DFT results

We ran r²SCAN on IrRu5Nb4 (space group P-1) and found that its atomic volume is 15.4 Å^3/atom.